Computed values

1. cubic Na3AsS3 (P213), for T = 300 K: DFT-r2SCAN cutoff frequency for 50% of the phonon heat transport in 100 nm grains 40 1/cm, cutoff frequency for 90% of the phonon heat transport in 100 nm grains 111 1/cm
2. CaSn2F6 (C2/c), at 300 K: DFT-r2SCAN cutoff frequency for 50% of the phonon heat transport in 100 nm grains 41 1/cm, cutoff frequency for 90% of the phonon heat transport in 100 nm grains 179 1/cm
3. monoclinic GdO2 (C2/m), for T = 300 K: DFT-r2SCAN cutoff frequency for 50% of the phonon heat transport in 100 nm grains 94 1/cm, cutoff frequency for 90% of the phonon heat transport in 100 nm grains 199 1/cm
4. In5As3Se3 (Pmm2), at 300 K: r²SCAN+rVV10 cutoff frequency for 50% of the phonon heat transport in 100 nm grains 46 1/cm, cutoff frequency for 90% of the phonon heat transport in 100 nm grains 118 1/cm
5. CaMg2Se3 (Immm), at 300 K: DFT-r2SCAN cutoff frequency for 50% of the phonon heat transport in 100 nm grains 85 1/cm, cutoff frequency for 90% of the phonon heat transport in 100 nm grains 175 1/cm
6. anatase HfO2 (I41/amd), for T = 600 K: DFT-r2SCAN cutoff frequency for 50% of the phonon heat transport in 100 nm grains 89 1/cm, cutoff frequency for 90% of the phonon heat transport in 100 nm grains 376 1/cm
7. triclinic Mg4ZrN4 (P-1), for T = 600 K: DFT-r2SCAN cutoff frequency for 50% of the phonon heat transport in 100 nm grains 82 1/cm, cutoff frequency for 90% of the phonon heat transport in 100 nm grains 287 1/cm
8. LiMgN (Pnma), at 300 K: DFT-r2SCAN cutoff frequency for 50% of the phonon heat transport in 100 nm grains 155 1/cm, cutoff frequency for 90% of the phonon heat transport in 100 nm grains 326 1/cm
9. PdSeO3 (Pnma), at 600 K: DFT-r2SCAN cutoff frequency for 50% of the phonon heat transport in 100 nm grains 62 1/cm, cutoff frequency for 90% of the phonon heat transport in 100 nm grains 204 1/cm
10. tetragonal ZnRuTeO6 (P42nm), for T = 600 K: DFT-r2SCAN cutoff frequency for 50% of the phonon heat transport in 100 nm grains 99 1/cm, cutoff frequency for 90% of the phonon heat transport in 100 nm grains 222 1/cm
11. hexagonal Y3AgGeS7 (P63), for T = 600 K: DFT-r2SCAN cutoff frequency for 50% of the phonon heat transport in 100 nm grains 48 1/cm, cutoff frequency for 90% of the phonon heat transport in 100 nm grains 103 1/cm
12. orthorhombic SrTiSi2O7 (Cmcm), for T = 600 K: DFT-r2SCAN cutoff frequency for 50% of the phonon heat transport in 100 nm grains 139 1/cm, cutoff frequency for 90% of the phonon heat transport in 100 nm grains 518 1/cm
13. LaGa3(BO3)4 (R32), at 300 K: DFT-r2SCAN cutoff frequency for 50% of the phonon heat transport in 100 nm grains 94 1/cm, cutoff frequency for 90% of the phonon heat transport in 100 nm grains 221 1/cm
14. GdMoN3 (C2/c), at 600 K: DFT-r2SCAN cutoff frequency for 50% of the phonon heat transport in 100 nm grains 60 1/cm, cutoff frequency for 90% of the phonon heat transport in 100 nm grains 277 1/cm
15. trigonal NiGa2S4 (P-3m1), for T = 600 K: r²SCAN+rVV10 cutoff frequency for 50% of the phonon heat transport in 100 nm grains 84 1/cm, cutoff frequency for 90% of the phonon heat transport in 100 nm grains 136 1/cm
16. BaMn2V2O8 (I41/acd), at 300 K: r²SCAN+U cutoff frequency for 50% of the phonon heat transport in 100 nm grains 57 1/cm, cutoff frequency for 90% of the phonon heat transport in 100 nm grains 226 1/cm
17. Cu2HgSnTe3S (Cm), at 300 K: r²SCAN+rVV10 cutoff frequency for 50% of the phonon heat transport in 100 nm grains 35 1/cm, cutoff frequency for 90% of the phonon heat transport in 100 nm grains 82 1/cm
18. CaSnS2F (P4/nmm), at 300 K: r²SCAN+rVV10 cutoff frequency for 50% of the phonon heat transport in 100 nm grains 107 1/cm, cutoff frequency for 90% of the phonon heat transport in 100 nm grains 228 1/cm
19. tetragonal LiSr4Si4N8F (P4nc), for T = 600 K: DFT-r2SCAN cutoff frequency for 50% of the phonon heat transport in 100 nm grains 82 1/cm, cutoff frequency for 90% of the phonon heat transport in 100 nm grains 451 1/cm
20. CaWO4 (P2/c), at 300 K: DFT-r2SCAN cutoff frequency for 50% of the phonon heat transport in 100 nm grains 75 1/cm, cutoff frequency for 90% of the phonon heat transport in 100 nm grains 350 1/cm
21. tetragonal SmAsO4 (I41/a), for T = 600 K: DFT-r2SCAN cutoff frequency for 50% of the phonon heat transport in 100 nm grains 85 1/cm, cutoff frequency for 90% of the phonon heat transport in 100 nm grains 261 1/cm
22. monoclinic Cu2HgSnSe3S (Cm), for T = 300 K: DFT-r2SCAN cutoff frequency for 50% of the phonon heat transport in 100 nm grains 30 1/cm, cutoff frequency for 90% of the phonon heat transport in 100 nm grains 89 1/cm
23. orthorhombic YO(NO3) (Pcca), for T = 300 K: r²SCAN+rVV10 cutoff frequency for 50% of the phonon heat transport in 100 nm grains 107 1/cm, cutoff frequency for 90% of the phonon heat transport in 100 nm grains 477 1/cm
24. orthorhombic CsB3O5 (P212121), for T = 300 K: DFT-r2SCAN cutoff frequency for 50% of the phonon heat transport in 100 nm grains 176 1/cm, cutoff frequency for 90% of the phonon heat transport in 100 nm grains 595 1/cm